Calculated properties

compound	symmetry	system	functional	remark	result
single Zn adatom at a type-A step edge (square microfacet) of Co(0001)	-	-	transition-state theory on r2SCAN+rVV10 with RPBE's prefactor	this method missed its lab check on barriers; only a scale, as the barrier is under 3 kT	adatom jump rate per path on the terrace at 25 °C 3.5e+11 s⁻¹; adatom jump rate per path on the terrace at 100 °C 4.4e+11 s⁻¹; adatom jump rate per path on the terrace at 250 °C 5.7e+11 s⁻¹; adatom jump rate per path on the terrace at 400 °C 6.6e+11 s⁻¹
amorphous In-Ga-Zn oxide (In:Ga:Zn = 1:2:1)	-	O atom (bonded to 1 In, 2 Ga and 1 Zn; 3.51 Å from the defect) at an O vacancy holding one H (charge +1; as H on metal; the missing O was bonded to 1 In and 2 Zn; nearest metals Zn at 1.9 Å, In at 1.9 Å, Zn at 1.9 Å, Ga at 3.5 Å and Ga at 3.7 Å)	DFT-r2SCAN	such values missed their lab check; a learned potential made the glass; includes a lasting rearrangement of the glass	C_Q(¹⁷O) -2.08 MHz; asymmetry parameter of the nuclear quadrupole interaction 0.68
Ni-Al compound Ni₂Al₃	P3̄m1	manganese diffusion via vacancies, Ni-site substitutional–vacancy pair, vacancy also on the Ni site	optB86b-vdW on r2SCAN geometries	not checked against measurements	Eb(solute–vacancy), with Eb > 0 for attraction 0.13 eV
step AlH(CH₃)₂* → AlH(CH₃)* + CH₃* on the (001) surface of η2-CuAl (b < c < a) with Al/Cu termination	-	-	optB88-vdW//rev-vdW-DF2	the same calculation in rev-vdW-DF2 missed its lab check; no saddle was found on the path	Ea along the proposed path (from the adsorbed reactant) 0.14 eV; energy of the highest point on the proposed path relative to the gas-phase reactant -1.61 eV
amorphous Ga2O3	-	O atom (bonded to 3 Ga; 2.88 Å from the defect) at interstitial H (charge +1; as a hydroxyl; nearest metals Ga at 2.3 Å, Ga at 2.6 Å, Ga at 2.7 Å, Ga at 2.7 Å and Ga at 2.9 Å)	LAK on r2SCAN geometries	such values missed their lab check; a learned potential made the glass	C_Q(¹⁷O) 5.71 MHz
bare bixbyite Y2O3(111)	-	recoil ejection of O from the surface, O atom 1.36 Å below the topmost atom, with 4 O-Y bonds to the surface, recoil along the outward surface normal, 1.94 nm² cell, 0 K	HSE06 on r2SCAN geometries	not checked against measurements	energy to remove a neutral O atom to infinity without relaxation 9.12 eV
wurtzite GaN	P63mc	Mn on Ga's site next to Sc on Ga's site, charge +1, spin 3/2, about Cs symmetry	PBEsol on HSE06 geometries	-	combined contribution of all gallium atoms to the net spin magnetisation 0.14 electrons; combined contribution of all manganese atoms to the net spin magnetisation 2.66 electrons; combined contribution of all nitrogen atoms to the net spin magnetisation 0.19 electrons; combined contribution of all scandium atoms to the net spin magnetisation 0.02 electrons
an extra C atom in amorphous Ta4N5	-	mean over cells, no tunneling	PBEsol + harmonic transition-state theory on rescaled r2SCAN geometries and vibrations	not checked against measurements; a most stable site has a host atom moved to another place, and a lower one may have been missed; an unconverged hop may be higher; a cell of the glass isn't fully settled; the settled glass's own saddles weren't calculated, which makes the barrier unsure; for H in metallic glasses such barriers are mostly above the measured ones; a learned potential made the glass; may be off by several orders of magnitude	decimal logarithm of diffusivity D in m²·s⁻¹ at T = 25 °C -70.9; decimal logarithm of diffusivity D in m²·s⁻¹ at T = 100 °C -58.0; decimal logarithm of diffusivity D in m²·s⁻¹ at T = 400 °C -35.2
cobalt aluminide	Pm3̄m	uniaxial strain εzz, z ⊥ (100), εxx = εyy = εxy = 0	DFT-r2SCAN	run without spin, though a magnetic state lies lower at the highest stress; past the first instability in r2SCAN	dilatation at 48% applied strain in tension 48.0 %; dilatation at 51% applied strain in tension 51.0 %; dilatation at 54% applied strain in tension 54.0 %; dilatation at 57% applied strain in tension 57.0 %; dilatation at 60% applied strain in tension 60.0 %; dilatation at 63% applied strain in tension 63.0 %
amorphous In-Ga-O with In:Ga = 1:5	-	Ga atom (bonded to 5 O; 3.22 Å from the defect) at interstitial H (charge -1; as a hydroxyl; nearest metals Ga at 2.6 Å, In at 2.7 Å, Ga at 2.8 Å, Ga at 3.1 Å and Ga at 3.2 Å)	LAK on r2SCAN geometries	such values missed their lab check; a learned potential made the glass; metals trap two of the electrons, and in HSE06 such forms are almost never as stable as charge +1; includes a lasting rearrangement of the glass	⁷¹Ga QCC (C_Q) 14.6 MHz
zinc-blende gallium phosphide	-	V_Ga-Hᵢ, charge -2, atom: P with 1 H at 1.42 Å and 3 Ga at 2.36 Å, 1.4 Å from the defect	DFT-r2SCAN	-	P Bader charge q (ground state) -0.08 e; P Bader charge variation ΔQ with respect to the perfect lattice 0.72 e
H loss from Si₃H₈* to give SiH₃SiH₂SiH₂* and H* on the Si-terminated (112) facet of tetragonal-phase WSi₂ already carrying 12.9 O adatoms per nm²	-	simulation cell of 1.24 nm² in the surface plane	optB88-vdW//rev-vdW-DF2	the same calculation in rev-vdW-DF2 missed its lab check on clean surfaces' barriers; the surface itself rearranges; it may split as it lands; may include a further rebuilding of the surface	energy barrier for the surface reaction from the adsorbed initial state 1.30 eV